{"formula": "LaAlO3 glass", "case": "reaction Al-O + NH3 → Al-NH2 + H-O of one molecule with one Al-O bond, minimum from a search over such bonds", "xc": "r2SCAN on r2SCAN+rVV10 geometries", "remark": "barely checked against measurements; a learned potential made the glass; probably about 0.2 eV too low, to judge by coupled cluster on molecules; the search is unsure in glasses with a metal", "transition-state energy relative to the gas-phase molecule and pristine glass [eV]": 0.26}
{"formula": "As2Se3 glass", "case": "reaction Se-Se + HF → Se-F + H-Se of one molecule with one Se-Se bond, at a representative 2.33 Å bond whose attacked Se binds 1 Se and 1 As and whose leaving Se binds 1 Se and 1 As at 103° to the bond", "xc": "r2SCAN+rVV10", "remark": "barely checked against measurements; a learned potential made the glass; probably about 0.2 eV too low, to judge by coupled cluster on molecules; the highest of 2 saddles", "transition-state energy relative to the gas-phase molecule and pristine glass [eV]": 1.83, "barrier height from the molecule's lowest-energy configuration adjacent to the bond [eV]": 2.35}
{"formula": "GeSe2 glass", "case": "reaction Se-Se + H2S → Se-SH + H-Se of one molecule with one Se-Se bond, at one 2.36 Å bond picked as typical, with the attacked Se bonded to 1 Se and 1 Ge, and the leaving Se to 1 Ge and 1 Se at an angle of 98° to the bond", "xc": "rev-vdW-DF2 on r2SCAN+rVV10 geometries", "remark": "barely checked against measurements; a learned potential made the glass; other bonds change too; probably about 0.2 eV too low, to judge by coupled cluster on molecules; the highest of 2 saddles", "transition-state energy relative to the gas-phase molecule and pristine glass [eV]": 1.23, "barrier height from the molecule's lowest-energy configuration adjacent to the bond [eV]": 1.50}
{"formula": "GeSe glass", "case": "reaction Ge-Se + HCl → Ge-Cl + H-Se of one molecule with one Ge-Se bond, for cleavage of one 2.55 Å bond selected for a low transition-state energy, where the attacked Ge has 2 Se neighbors and the departing Se has 2 Ge neighbors, with an Ge–Se–Ge angle of 107°", "xc": "PBE0-D3(BJ) on r2SCAN+rVV10 geometries", "remark": "barely checked against measurements; a learned potential made the glass; probably about 0.2 eV too low, to judge by coupled cluster on molecules; the attacked bond doesn't fully break", "transition-state energy relative to the gas-phase molecule and pristine glass [eV]": 0.29, "barrier height from the molecule's lowest-energy configuration adjacent to the bond [eV]": 0.24}
{"formula": "ZnSnO3 glass", "case": "reaction Sn-O + H2 → Sn-H + H-O of one molecule with one Sn-O bond, for cleavage of one typical Sn–O bond of length 2 Å, Sn center bound to 5 O, departing O bound to 2 Sn and 1 Zn, angles at O of 126° and 132° to the bond", "xc": "rev-vdW-DF2 on r2SCAN+rVV10 geometries", "remark": "barely checked against measurements; a learned potential made the glass; probably about 0.2 eV too low, to judge by coupled cluster on molecules; the search is unsure in glasses with a metal; reducing the cations instead may be far more favourable; the attacked bond doesn't fully break", "transition-state energy relative to the gas-phase molecule and pristine glass [eV]": 1.58, "barrier height from the molecule's lowest-energy configuration adjacent to the bond [eV]": 1.07}
{"formula": "clean InN(0001) with a 2×2 In-adatom reconstruction", "case": "reaction NH2N(CH3)2(g) → NH2* + N(CH3)2* (dissociative adsorption; NH2 goes to the In rest atom and N(CH3)2 to the In adatom) at an adatom and the nearest rest atom (bare In and bare In), slab model with a 1.30 nm² lateral cell", "xc": "RPBE//r2SCAN+rVV10", "remark": "r2SCAN+rVV10 missed its lab check on barriers; its electronic state is in doubt", "transition-state energy relative to the separated reactants [eV]": 0.25, "activation energy for the back reaction [eV]": 2.21}
{"formula": "fluorinated silicate glass (SiOF) containing 7 at.% F (Si36F8O68 cell)", "case": "reaction Si-O + H2S → Si-SH + H-O of one molecule with one Si-O bond, for cleavage of one 1.63 Å bond selected for a low transition-state energy, where the attacked Si has 4 O neighbors and the departing O has 2 Si neighbors, with an Si–O–Si angle of 132°", "xc": "r2SCAN on r2SCAN+rVV10 geometries", "remark": "barely checked against measurements; the glass is a bond-switching model; probably about 0.2 eV too low, to judge by coupled cluster on molecules; the highest of 2 saddles", "transition-state energy relative to the gas-phase molecule and pristine glass [eV]": 1.59, "barrier height from the molecule's lowest-energy configuration adjacent to the bond [eV]": 1.77}
{"formula": "La2Si2O7 glass", "case": "reaction Si-O + HF → Si-F + H-O of one molecule with one Si-O bond, on average for 2 bonds taken as representative", "xc": "r2SCAN on r2SCAN+rVV10 geometries", "remark": "barely checked against measurements; a learned potential made the glass; probably about 0.2 eV too low, to judge by coupled cluster on molecules; the search is unsure in glasses with a metal; many such bonds gave no path; the molecule may have easier ways to react; at some sites the attacked bond doesn't fully break", "transition-state energy relative to the gas-phase molecule and pristine glass [eV]": 0.76}
{"formula": "Si4O5N2 glass", "case": "reaction Si-N + H2 → Si-H + H-N of one molecule with one Si-N bond, on average for 3 bonds taken as representative", "xc": "r2SCAN+rVV10", "remark": "barely checked against measurements; a learned potential made the glass; probably about 0.2 eV too low, to judge by coupled cluster on molecules; at some sites the attacked bond doesn't fully break; at some sites a higher saddle may lie on the way", "transition-state energy relative to the gas-phase molecule and pristine glass [eV]": 2.64, "barrier height from the molecule's lowest-energy configuration adjacent to the bond [eV]": 2.70}
{"formula": "m-ZrO2(-111) surface hydroxylated with 4.5 bridge-bonded OH per nm²", "case": "reaction O-Zr(C5H5)(NMe2)2* + O3 → O-Zr(C5H5)(NMe2)(NMeCH2-OOOH)* (oxidant's insertion; following O-H* + ZrCp(NMe2)3 → O-Zr(C5H5)(NMe2)2* + HNMe2; the grafted Zr is bonded to two O of the surface), slab model with a 1.33 nm² lateral cell", "xc": "HSE06-D3(BJ)//r2SCAN+rVV10", "remark": "not checked against measurements; a barrierless path may exist; a lower path may exist; a spin crossing wasn't calculated; one determinant describes ozone poorly; other bonds change too", "transition-state energy relative to the separated reactants [eV]": 0.08, "reverse reaction barrier, largest minimum-to-saddle-point rise [eV]": 2.82}
{"formula": "borophosphosilicate glass (Si28B6P4O75, B:P:Si = 3:2:14)", "case": "reaction Si-O + H2S → Si-SH + H-O of one molecule with one Si-O bond, for one representative 1.61 Å Si–O bond, attacked Si coordinated by 4 O, leaving O by 2 Si, Si–O–Si angle 150°", "xc": "PBE0-D3(BJ) on r2SCAN+rVV10 geometries", "remark": "barely checked against measurements; the glass is a bond-switching model; probably about 0.2 eV too low, to judge by coupled cluster on molecules", "transition-state energy relative to the gas-phase molecule and pristine glass [eV]": 2.16, "barrier height from the molecule's lowest-energy configuration adjacent to the bond [eV]": 2.50}
{"formula": "Y2Si2O7 glass", "case": "reaction Si-O + HF → Si-F + H-O of one molecule with one Si-O bond, minimum from a search over such bonds", "xc": "r2SCAN on r2SCAN+rVV10 geometries", "remark": "barely checked against measurements; a learned potential made the glass; probably about 0.2 eV too low, to judge by coupled cluster on molecules; the search is unsure in glasses with a metal; the molecule may have easier ways to react; the attacked bond doesn't fully break", "transition-state energy relative to the gas-phase molecule and pristine glass [eV]": 0.15}
{"formula": "low-density SiO2 glass", "case": "reaction Si-O + H2 → Si-H + H-O of one molecule with one Si-O bond, for one representative 1.61 Å Si–O bond, attacked Si coordinated by 4 O, leaving O by 2 Si, Si–O–Si angle 125°", "xc": "r2SCAN+rVV10", "remark": "barely checked against measurements; the glass is a bond-switching model; probably about 0.2 eV too low, to judge by coupled cluster on molecules; leaves out any barrier to the bond's final parting", "transition-state energy relative to the gas-phase molecule and pristine glass [eV]": 2.59, "barrier height from the molecule's lowest-energy configuration adjacent to the bond [eV]": 2.65}
{"formula": "a-Si:H with 10 at.% H (H12Si108 model)", "case": "reaction Si-H + CH3OH → Si-OCH3 + H2 of one molecule with one Si-H bond, on average for 3 bonds taken as representative", "xc": "PBE0-D3(BJ) on r2SCAN+rVV10 geometries", "remark": "barely checked against measurements; a learned potential made the glass; some cells of the glass have a lower form; probably about 0.2 eV too low, to judge by coupled cluster on molecules", "transition-state energy relative to the gas-phase molecule and pristine glass [eV]": 1.98}
{"formula": "hydrogenated amorphous silicon carbide (SiC:H) with 42% H (modelled as Si40C44H60)", "case": "reaction Si-Si + H2S → Si-SH + H-Si of one molecule with one Si-Si bond, at one 2.31 Å bond picked as typical, with the attacked Si bonded to 1 H, 2 C and 1 Si, and the leaving Si to 2 C and 2 Si at angles of 103°, 113° and 114° to the bond", "xc": "PBE0-D3(BJ) on r2SCAN+rVV10 geometries", "remark": "barely checked against measurements; the glass is a bond-switching model; other bonds change too; probably about 0.2 eV too low, to judge by coupled cluster on molecules", "transition-state energy relative to the gas-phase molecule and pristine glass [eV]": 2.40, "barrier height from the molecule's lowest-energy configuration adjacent to the bond [eV]": 2.28}
{"formula": "Zn2SiO4 glass", "case": "reaction Zn-O + H2 → Zn-H + H-O of one molecule with one Zn-O bond, on average for 3 bonds taken as representative", "xc": "r2SCAN+rVV10", "remark": "barely checked against measurements; a learned potential made the glass; probably about 0.2 eV too low, to judge by coupled cluster on molecules; the search is unsure in glasses with a metal; reducing the cations instead may be far more favourable; at some sites a higher saddle may lie on the way", "transition-state energy relative to the gas-phase molecule and pristine glass [eV]": 1.71}